Relaxed structures from a DFT study of these cases:
- an O vacancy with added NH near the interface of amorphous HfO2 on amorphous Al2O3
- an O vacancy near the interface of amorphous HfO2 on amorphous Al2O3

They can include metastable forms and reference structures, such as a clean host or a free molecule. Learned potentials proposed many of the starting structures, and made any amorphous part.

A periodic cell (Al52HHf40NO157, charge +4), relaxed in r2SCAN:
251
Lattice="11 0 0 0 11 0 0 0 23.3476" pbc="T T T"
Al 3.325 7.132 0.05
O 0.767 4.489 0.154
Hf 0.081 6.53 0.224
Hf 1.195 9.458 0.374
Hf 4.694 2.276 0.456
O 9.682 3.079 0.532
O 2.432 0.13 0.579
O 3.779 5.42 0.556
O 7.146 7.262 0.612
Hf 8.185 1.839 0.841
Hf 4.542 9.974 0.984
Hf 8.135 8.916 1.11
O 1.764 7.561 1.221
O 10.126 8.223 1.164
O 4.446 7.779 1.366
O 8.6 10.967 1.491
O 7.516 4.976 1.567
O 0.973 1.892 1.682
Hf 5.422 5.781 1.806
O 6.342 9.782 1.798
O 4.462 1.116 2.028
O 5.099 3.731 1.987
Hf 0.096 3.73 2.119
O 10.266 5.686 2.061
O 0.947 9.763 2.415
Hf 2.323 0.636 2.738
O 7.132 1.763 2.715
O 3.51 9.897 2.703
O 1.721 4.338 2.962
Hf 3.01 7.954 3.09
Hf 10.798 8.103 3.14
O 8.469 8.985 3.18
Hf 8.465 5.246 3.311
Hf 7.382 10.833 3.338
O 4.061 6.245 3.436
O 9.55 3.462 3.506
O 6.664 6.468 3.481
Hf 5.258 2.555 3.67
O 1.357 6.976 3.716
O 3.438 1.734 4.113
O 9.463 6.911 4.222
O 7.067 3.978 4.321
O 1.199 0.779 4.41
O 8.929 0.479 4.504
Hf 2.523 5.153 4.523
O 4.428 4.147 4.6
Hf 7.505 7.941 4.739
O 6.409 9.743 4.786
Hf 8.374 2.45 4.965
O 3.213 8.427 5.022
O 10.825 8.996 4.962
O 6.401 1.575 5.216
Hf 5.716 5.57 5.402
Hf 10.723 10.966 5.42
O 1.825 3.482 5.498
O 7.776 6.022 5.722
O 5.776 7.56 5.839
Hf 2.535 1.531 5.996
Hf 4.644 9.253 6.043
O 4.117 0.207 6.134
O 10.286 1.998 6.121
O 1.284 6.026 6.106
O 10.037 5.065 6.187
Hf 10.376 7.127 6.19
O 8.61 8.522 6.311
O 3.881 5.734 6.559
O 4.174 2.694 6.766
O 1.369 10.908 6.793
O 8.147 3.098 6.857
Hf 0.7 4.097 6.999
Hf 5.6 1.26 7.216
O 6.214 4.884 7.278
Hf 8.298 5.017 7.392
O 0.763 8.116 7.426
O 9.851 10.605 7.385
O 7.662 0.811 7.624
Hf 2.498 6.988 7.604
Hf 7.865 9.823 7.61
O 5.842 10.108 7.704
O 1.585 2.343 7.813
O 3.682 8.673 7.846
Hf 9.433 1.725 7.994
Hf 4.479 4.214 8.051
O 9.414 6.751 8.05
O 2.083 5.003 8.275
O 10.105 3.806 8.385
Hf 0.606 9.934 8.352
O 3.976 0.877 8.757
O 5.855 2.712 8.813
O 10.981 0.766 9.368
O 8.381 9.308 9.42
Hf 4.264 9.975 9.441
Hf 2.084 1.582 9.642
O 4.485 5.645 9.592
O 3.421 3.268 9.705
O 8.084 5.36 9.677
O 2.385 7.068 9.709
O 2.097 10.381 9.665
O 8.938 2.146 9.92
Hf 9.429 7.471 9.946
O 5.764 8.54 10.036
O 0.042 8.631 10
H 7.181 3.697 10.169
Hf 9.721 4.042 10.345
Hf 2.498 5.083 10.312
O 5.803 0.059 10.456
O 0.948 3.77 10.512
Hf 5.141 2.038 10.61
N 7.584 4.447 10.741
Hf 4.526 7.209 10.865
O 10.361 5.98 10.984
Hf 7.172 9.713 11.106
O 3.465 1.194 11.243
O 3.513 8.972 11.19
Hf 10.098 0.933 11.284
Hf 1.441 9.004 11.5
O 8.343 7.922 11.564
O 1.107 1.48 11.664
O 4.931 3.774 11.679
O 8.208 0.319 11.79
O 10.061 2.918 12.028
O 3.171 6.053 12.019
Al 6.235 4.817 12.093
O 6.064 6.569 12.061
O 10.871 10.162 12.111
Al 0.827 3.234 12.23
O 6.373 2.071 12.516
Al 10.712 6.226 12.718
Al 2.6 1.211 12.783
O 1.014 7.477 12.793
Al 7.411 7.362 13.003
O 6.747 9.138 13.021
O 0.676 4.812 13.095
O 2.018 10.433 13.222
Al 8.029 1.417 13.275
O 2.184 2.923 13.365
O 9.005 6.101 13.402
O 9.788 0.877 13.611
O 4.106 0.7 13.713
Al 2.737 6.63 13.652
O 6.691 4.663 13.796
Al 0.226 10.732 13.874
O 3.484 8.231 14.013
Al 5.514 1.658 14.059
O 8.581 2.884 14.236
Al 8.394 4.614 14.248
Al 3.496 10.035 14.284
O 6.92 0.595 14.462
O 4.401 5.933 14.451
Al 1.495 4.114 14.685
Al 6.763 9.842 14.655
O 6.769 7.3 14.767
O 0.808 1.23 14.894
Al 10.166 2.172 14.913
Al 4.878 7.599 15.036
Al 5.43 4.695 15.086
O 1.952 5.856 15.085
O 10.717 9.696 15.207
O 5.216 2.917 15.291
O 10.753 3.891 15.328
O 5.129 9.54 15.295
O 8.13 9.277 15.631
O 2.952 10.762 15.809
O 8.397 5.254 15.906
O 2.334 3.198 16.003
Al 8.143 7.449 15.982
Al 2.141 1.343 16.053
O 9.927 7.147 16.172
O 9.554 1.261 16.295
Al 9.275 10.461 16.375
Al 10.219 5.255 16.486
Al 0.032 8.514 16.494
O 4.309 7.408 16.705
Al 2.248 6.301 16.819
O 5.838 4.928 16.872
Al 4.325 10.318 16.982
Al 5.468 2.485 17.07
O 1.601 7.971 17.14
O 5.18 0.82 17.151
O 7.211 2.88 17.35
Al 7.591 4.67 17.388
O 0.694 5.569 17.377
O 7.977 0.003 17.644
Al 8.461 1.68 17.588
O 7.338 7.238 17.555
O 10.316 9.735 17.637
O 2.482 1.556 17.762
Al 2.535 3.415 17.785
O 3.168 5.215 17.886
Al 5.589 7.691 17.868
O 9.58 4.408 17.981
O 5.546 9.423 18.051
O 2.982 10.083 18.228
O 4.389 3.203 18.383
Al 4.87 5.021 18.444
Al 2.114 8.668 18.698
Al 6.927 10.233 18.785
O 1.165 3.569 18.944
O 9.103 2.079 19.147
Al 0.157 5.084 19.067
O 7.633 5.146 19.108
O 5.314 6.604 19.199
Al 10.687 10.402 19.244
Al 2.688 0.519 19.279
Al 8.024 7 19.323
O 0.857 0.663 19.538
O 9.75 6.864 19.525
Al 8.839 3.848 19.634
O 7.688 8.858 19.587
O 0.673 9.01 19.673
O 1.139 6.278 19.982
O 3.066 7.938 19.959
O 6.713 0.452 20.119
Al 0.997 2.334 20.208
O 2.758 2.018 20.283
O 5.387 4.44 20.258
Al 4.004 3.221 20.388
O 9.461 10.815 20.412
Al 0.023 7.577 20.471
Al 8.276 1.301 20.572
O 10.303 4.227 20.564
O 3.771 10.658 20.567
Al 2.708 6.321 20.801
O 7.876 3.074 20.93
Al 5.72 6.088 21.007
O 3.015 4.54 21.129
O 7.279 6.961 21.052
Al 3.981 8.891 21.175
Al 5.293 0.32 21.273
Al 7.258 8.703 21.294
O 5.082 2.253 21.433
O 5.668 9.381 21.557
Al 6.396 3.489 21.686
O 4.329 6.971 21.74
O 0.48 2.395 21.919
O 0.112 8.091 22.181
Al 9.566 10.644 22.161
O 8.491 1.018 22.347
Al 10.387 3.852 22.363
O 6.361 5.098 22.457
O 1.96 6.331 22.454
O 8.436 9.306 22.463
O 9.467 5.533 22.73
O 3.131 8.946 22.823
Al 2.526 4.54 22.912
O 0.109 10.945 22.918
O 5.165 0.392 23.047
O 2.825 2.773 23.241
Al 1.345 1.513 23.287
O 6.628 2.713 23.341
Al 7.795 5.746 23.296

A periodic cell (Al52HHf40NO157, charge +4), relaxed in r2SCAN:
251
Lattice="11 0 0 0 11 0 0 0 23.3476" pbc="T T T"
Al 3.338 7.149 0.03
O 0.775 4.484 0.145
Hf 0.095 6.523 0.235
Hf 1.224 9.452 0.327
Hf 4.708 2.26 0.439
O 9.691 3.086 0.521
O 2.465 0.12 0.597
O 3.792 5.439 0.551
O 7.133 7.233 0.659
Hf 8.193 1.841 0.806
Hf 4.533 9.99 1.019
Hf 8.113 8.912 1.07
O 1.817 7.584 1.197
O 10.114 8.216 1.152
O 4.436 7.819 1.361
O 8.613 10.973 1.481
O 7.536 4.955 1.56
O 0.969 1.871 1.673
Hf 5.443 5.786 1.769
O 6.353 9.79 1.78
O 5.111 3.731 1.944
O 4.453 1.108 2.032
O 10.251 5.636 2.034
Hf 0.078 3.704 2.097
O 0.974 9.793 2.38
Hf 2.329 0.646 2.748
O 7.125 1.779 2.676
O 1.756 4.329 2.847
O 3.545 9.893 2.839
Hf 2.977 7.954 3.06
Hf 10.763 8.226 3.124
O 8.484 9.012 3.152
Hf 8.495 5.262 3.284
Hf 7.423 10.87 3.293
O 4.043 6.289 3.395
O 9.578 3.476 3.539
O 6.664 6.461 3.464
Hf 5.259 2.576 3.63
O 1.305 7.058 3.621
O 3.431 1.784 4.107
O 9.466 6.95 4.181
O 7.113 4.018 4.345
O 1.196 0.815 4.415
Hf 2.561 5.094 4.402
O 8.923 0.526 4.514
O 4.482 4.177 4.534
Hf 7.481 7.97 4.693
O 6.336 9.777 4.68
O 10.829 9.084 4.948
Hf 8.396 2.504 5.013
O 6.411 1.632 5.216
O 3.141 8.242 5.264
Hf 5.765 5.574 5.367
Hf 10.72 0.042 5.452
O 1.799 3.52 5.47
O 7.797 6.125 5.741
O 5.733 7.589 5.778
O 1.284 6.065 5.874
Hf 2.532 1.623 6.007
Hf 4.702 9.344 5.984
O 4.098 0.261 6.135
O 10.257 2.02 6.148
Hf 10.35 7.222 6.128
O 8.585 8.686 6.192
O 10.059 5.15 6.271
O 3.877 5.66 6.5
O 1.365 0.024 6.833
O 4.189 2.768 6.774
O 8.173 3.191 6.904
Hf 0.745 4.246 6.997
Hf 2.588 7.194 7.036
Hf 5.62 1.337 7.132
O 6.25 5.017 7.305
O 0.802 8.2 7.324
O 9.867 10.654 7.441
Hf 8.325 5.127 7.475
O 7.664 0.849 7.62
Hf 7.904 9.86 7.621
O 5.854 10.123 7.621
O 1.675 2.509 7.836
O 9.398 6.999 7.922
O 3.669 8.743 7.862
Hf 9.423 1.79 8.028
Hf 4.551 4.304 8.051
O 1.831 5.464 8.297
O 10.245 3.765 8.393
Hf 0.618 9.962 8.369
O 5.899 2.787 8.706
O 4.018 0.982 8.815
O 10.981 0.884 9.403
O 8.401 9.319 9.432
Hf 4.284 10.027 9.404
O 4.284 5.902 9.479
O 8.381 5.37 9.591
Hf 2.052 1.725 9.677
O 3.501 3.458 9.717
O 2.107 10.46 9.675
Hf 9.435 7.391 9.897
O 0.059 8.642 9.942
O 8.851 2.264 9.972
O 5.766 8.569 10.036
Hf 2.393 5.255 10.208
Hf 9.776 4.088 10.285
O 5.874 0.131 10.395
Hf 5.112 2.026 10.38
O 1.05 3.708 10.484
O 2.324 7.245 10.529
Hf 4.471 7.328 10.912
H 7.209 2.859 11.027
O 10.534 5.995 10.954
Hf 7.216 9.714 11.09
O 3.636 9.208 11.218
Hf 10.136 0.963 11.33
O 3.456 1.397 11.255
Hf 1.519 8.997 11.433
O 8.332 7.859 11.498
O 5.525 3.783 11.634
O 1.115 1.492 11.75
O 8.248 0.323 11.837
N 6.797 3.24 11.915
O 10.119 3.008 12.038
O 10.916 10.169 12.088
Al 0.898 3.276 12.242
O 3.484 5.702 12.199
O 5.954 6.594 12.174
O 6.502 2.053 12.686
Al 10.687 6.208 12.711
Al 2.645 1.212 12.815
Al 5.17 5.181 12.873
Al 7.427 7.289 12.937
O 0.971 7.491 12.886
O 6.837 9.104 12.986
O 0.83 4.902 13.068
O 2.09 10.398 13.235
O 8.941 5.977 13.315
Al 8.135 1.278 13.416
O 2.267 2.951 13.386
Al 2.462 6.605 13.543
O 9.88 0.856 13.638
O 4.196 0.668 13.666
O 3.508 8.069 13.902
Al 0.306 10.681 13.87
O 6.505 4.51 13.996
Al 8.248 4.527 14.208
Al 5.559 1.548 14.253
O 8.609 2.815 14.286
Al 3.575 9.971 14.258
O 6.952 0.463 14.51
O 4.513 5.686 14.509
Al 1.593 4.09 14.725
O 6.794 7.275 14.729
Al 6.8 9.675 14.659
O 0.908 1.194 14.886
Al 10.26 2.151 14.935
Al 4.868 7.477 14.987
O 2.05 5.824 15.102
O 5.133 9.404 15.208
O 10.769 9.658 15.203
O 10.852 3.853 15.291
Al 5.442 4.487 15.412
O 5.232 2.698 15.565
O 8.177 9.2 15.66
O 3.105 10.778 15.793
O 8.412 5.191 15.872
O 2.422 3.169 16.023
Al 8.18 7.356 15.964
Al 2.214 1.314 16.075
O 9.974 7.078 16.113
O 9.648 1.223 16.308
Al 9.311 10.412 16.401
Al 10.271 5.201 16.452
Al 0.068 8.452 16.483
O 4.284 7.223 16.641
Al 2.349 6.263 16.846
O 5.899 4.89 17.046
O 1.637 7.922 17.145
Al 4.296 10.27 17.08
Al 5.562 2.282 17.342
O 0.754 5.516 17.35
O 7.279 2.839 17.447
O 5.393 0.595 17.519
Al 7.689 4.677 17.46
O 7.356 7.118 17.52
Al 8.577 1.665 17.619
O 10.357 9.663 17.635
O 8.047 10.994 17.648
O 2.573 1.513 17.768
Al 2.578 3.351 17.82
Al 5.589 7.531 17.814
O 3.225 5.127 17.935
O 9.599 4.394 17.954
O 5.5 9.243 17.959
O 2.932 10.049 18.238
O 4.441 3.113 18.499
Al 4.913 4.932 18.576
Al 6.775 10.3 18.643
Al 2.099 8.63 18.716
O 1.177 3.509 18.933
Al 0.207 5.027 19.032
O 9.195 2.063 19.187
O 7.662 5.138 19.184
O 5.319 6.561 19.224
Al 10.692 10.355 19.243
Al 2.683 0.486 19.3
Al 8.008 7.008 19.325
O 0.85 0.627 19.529
O 9.727 6.934 19.522
O 7.579 8.883 19.483
Al 8.857 3.843 19.659
O 0.688 8.988 19.707
O 1.134 6.256 19.966
O 3.078 7.904 19.958
O 6.71 0.438 20.111
Al 0.976 2.288 20.203
O 2.732 1.973 20.332
O 5.368 4.422 20.338
O 9.458 10.761 20.405
Al 3.97 3.177 20.457
Al 0.016 7.554 20.477
Al 8.285 1.261 20.555
O 10.327 4.236 20.558
O 3.799 10.636 20.554
Al 2.704 6.301 20.798
O 7.87 3.035 20.915
Al 5.748 6.103 21.029
O 2.988 4.521 21.144
O 7.285 7.012 21.064
Al 7.26 8.767 21.206
Al 3.999 8.882 21.158
Al 5.304 0.292 21.283
O 5.079 2.229 21.472
O 5.673 9.383 21.577
Al 6.402 3.487 21.676
O 4.34 6.967 21.749
O 0.477 2.384 21.921
Al 9.59 10.624 22.146
O 0.128 8.086 22.192
O 8.52 1.003 22.334
Al 10.413 3.853 22.347
O 8.43 9.302 22.441
O 6.399 5.102 22.463
O 1.963 6.331 22.453
O 9.489 5.545 22.719
O 3.138 8.961 22.8
Al 2.532 4.542 22.924
O 0.137 10.943 22.896
O 5.189 0.371 23.068
Al 1.362 1.507 23.278
O 6.641 2.713 23.326
O 2.835 2.771 23.252
Al 7.823 5.746 23.299

A periodic cell (Al52HHf40NO157, charge +4), relaxed in r2SCAN:
251
Lattice="11 0 0 0 11 0 0 0 23.3476" pbc="T T T"
Al 3.328 7.142 0.047
O 0.776 4.486 0.145
Hf 0.095 6.526 0.192
Hf 1.209 9.451 0.348
Hf 4.71 2.265 0.445
O 9.696 3.098 0.527
O 2.458 0.117 0.611
O 3.778 5.438 0.573
O 7.112 7.241 0.636
Hf 8.203 1.849 0.815
Hf 4.52 9.988 1.018
O 10.113 8.218 1.123
Hf 8.113 8.907 1.069
O 1.77 7.571 1.232
O 4.42 7.806 1.385
O 7.568 4.978 1.54
O 8.595 10.969 1.467
O 0.958 1.877 1.674
Hf 5.469 5.783 1.746
O 6.338 9.781 1.767
O 5.129 3.737 1.945
O 4.463 1.115 2.044
Hf 0.096 3.722 2.094
O 10.319 5.716 2.059
O 0.964 9.756 2.394
Hf 2.317 0.642 2.749
O 7.161 1.793 2.715
O 3.545 9.895 2.843
O 1.768 4.286 2.888
Hf 3.036 7.943 3.102
Hf 10.84 8.051 3.054
O 8.467 8.996 3.133
Hf 8.485 5.277 3.288
Hf 7.409 10.853 3.271
O 6.674 6.486 3.424
O 9.567 3.497 3.515
O 4.111 6.288 3.46
Hf 5.232 2.573 3.635
O 1.413 6.949 3.649
O 3.393 1.793 4.103
O 9.493 6.937 4.184
O 7.086 4.031 4.301
O 1.172 0.812 4.397
Hf 2.543 5.11 4.438
O 8.914 0.494 4.488
O 4.451 4.155 4.548
Hf 7.485 7.985 4.679
O 6.334 9.791 4.681
Hf 8.346 2.488 4.938
O 10.902 8.988 4.877
O 6.373 1.663 5.218
Hf 5.726 5.599 5.298
O 3.149 8.258 5.287
Hf 10.716 10.93 5.365
O 1.766 3.552 5.531
O 7.792 6.113 5.667
O 5.747 7.608 5.779
O 1.276 6.1 5.939
Hf 2.497 1.623 6.001
Hf 4.702 9.366 6.002
O 4.077 0.274 6.124
O 10.253 1.976 6.063
Hf 10.392 7.237 6.126
O 8.607 8.713 6.146
O 10.078 5.156 6.324
O 3.86 5.691 6.476
O 1.339 0.014 6.794
O 4.139 2.775 6.776
O 8.21 3.213 6.835
Hf 0.75 4.269 7.079
Hf 2.6 7.218 7.095
Hf 5.59 1.357 7.16
O 6.234 5.013 7.223
O 9.876 10.633 7.342
Hf 8.294 5.158 7.409
O 0.81 8.235 7.356
O 7.696 0.869 7.543
Hf 7.904 9.878 7.579
O 5.859 10.164 7.617
Hf 9.496 1.773 7.849
O 1.605 2.471 7.864
O 9.383 7.048 7.883
O 3.686 8.782 7.884
Hf 4.55 4.317 8.021
O 1.874 5.456 8.332
Hf 0.605 10.008 8.366
O 10.199 3.699 8.482
O 5.893 2.819 8.674
O 4.031 1.013 8.782
O 10.718 0.849 9.41
O 8.408 9.341 9.393
Hf 4.297 10.114 9.419
O 8.322 5.464 9.498
O 4.328 5.905 9.468
Hf 2.2 1.809 9.705
O 3.552 3.48 9.699
O 2.075 10.534 9.679
O 8.346 2.342 9.799
Hf 9.419 7.438 9.856
O 5.78 8.619 10.004
O 0.05 8.686 9.964
Hf 9.626 4.165 10.33
Hf 2.457 5.243 10.257
O 5.923 0.17 10.362
O 2.342 7.281 10.414
Hf 5.332 2.161 10.527
N 7.634 3.049 10.534
O 1.147 3.702 10.51
Hf 4.497 7.369 10.849
O 10.476 5.972 10.931
Hf 7.221 9.74 11.068
O 3.642 9.232 11.215
O 3.606 1.428 11.262
Hf 10.28 0.694 11.4
Hf 1.568 8.945 11.42
O 8.312 7.864 11.457
O 8.316 0.347 11.715
O 1.211 1.413 11.68
O 10.082 2.8 11.795
O 5.264 3.861 11.798
Al 0.849 3.183 12.196
O 3.43 5.832 12.207
O 5.925 6.681 12.172
O 10.959 10.022 12.226
H 5.963 3.344 12.331
O 6.486 1.989 12.658
Al 10.694 6.176 12.7
Al 2.738 1.194 12.786
O 1.021 7.413 12.846
Al 5.129 5.261 12.859
Al 7.431 7.325 12.931
O 6.902 9.151 12.99
O 0.654 4.756 13.075
Al 8.114 1.365 13.29
O 8.949 6.01 13.299
O 2.121 10.417 13.27
O 2.202 2.887 13.378
O 9.912 0.846 13.616
Al 2.526 6.667 13.599
O 4.235 0.638 13.692
O 6.55 4.565 13.929
O 3.525 8.118 13.97
Al 0.362 10.671 13.971
Al 5.651 1.517 14.168
O 8.689 2.871 14.183
Al 8.273 4.568 14.21
Al 3.61 9.995 14.293
O 7.077 0.483 14.547
O 4.524 5.713 14.512
Al 1.559 4.05 14.705
O 6.815 7.279 14.723
Al 6.855 9.726 14.669
Al 10.247 2.134 14.947
O 0.883 1.171 14.974
Al 4.917 7.512 15.012
O 2.026 5.801 15.074
O 5.19 9.429 15.231
O 10.778 9.629 15.244
O 10.858 3.815 15.365
Al 5.486 4.477 15.357
O 5.295 2.689 15.508
O 8.193 9.186 15.688
O 3.123 10.782 15.823
O 8.423 5.188 15.88
O 2.448 3.17 16.01
Al 8.187 7.358 15.975
Al 2.235 1.319 16.09
O 9.977 7.065 16.141
O 9.603 1.217 16.303
Al 9.302 10.408 16.422
Al 10.279 5.186 16.471
Al 0.061 8.437 16.526
O 4.304 7.24 16.651
Al 2.345 6.251 16.834
O 5.903 4.886 17.014
Al 4.319 10.285 17.098
O 1.647 7.914 17.152
Al 5.569 2.292 17.297
O 7.284 2.847 17.449
O 0.763 5.515 17.36
O 5.405 0.611 17.544
Al 7.687 4.679 17.461
O 7.357 7.116 17.529
Al 8.559 1.656 17.629
O 10.35 9.661 17.66
O 8.05 10.982 17.685
O 2.582 1.523 17.783
Al 2.591 3.359 17.81
Al 5.596 7.544 17.831
O 3.232 5.136 17.929
O 9.607 4.403 17.977
O 5.5 9.252 17.993
O 2.947 10.055 18.251
O 4.452 3.121 18.48
Al 4.924 4.932 18.553
Al 2.12 8.631 18.716
Al 6.778 10.299 18.674
O 1.198 3.513 18.94
Al 0.217 5.02 19.038
O 9.188 2.064 19.193
O 7.658 5.137 19.187
O 5.326 6.556 19.23
Al 2.691 0.489 19.308
Al 8.004 7.003 19.337
Al 10.702 10.362 19.255
O 0.859 0.633 19.539
O 9.722 6.946 19.531
O 7.564 8.866 19.511
Al 8.86 3.844 19.661
O 0.706 8.992 19.702
O 1.134 6.254 19.976
O 3.085 7.901 19.968
O 6.716 0.431 20.143
Al 0.992 2.292 20.207
O 2.745 1.974 20.343
O 5.376 4.416 20.333
Al 3.981 3.18 20.448
O 9.465 10.763 20.414
Al 0.023 7.565 20.464
Al 8.292 1.264 20.566
O 10.334 4.232 20.562
O 3.796 10.631 20.576
Al 2.707 6.3 20.801
O 7.882 3.045 20.932
Al 5.736 6.093 21.033
O 7.287 6.989 21.094
O 2.998 4.522 21.152
Al 7.25 8.75 21.231
Al 3.994 8.879 21.176
Al 5.302 0.291 21.297
O 5.081 2.232 21.481
O 5.667 9.375 21.61
Al 6.404 3.482 21.682
O 4.337 6.964 21.764
O 0.482 2.383 21.924
O 0.135 8.097 22.177
Al 9.591 10.623 22.153
O 8.534 1.012 22.344
Al 10.411 3.844 22.346
O 8.432 9.3 22.442
O 6.367 5.092 22.484
O 1.966 6.334 22.457
O 9.486 5.541 22.713
O 3.128 8.95 22.826
Al 2.536 4.537 22.927
O 0.134 10.946 22.91
O 5.174 0.377 23.078
Al 1.357 1.505 23.283
O 6.647 2.705 23.335
O 2.834 2.768 23.264
Al 7.814 5.767 23.261
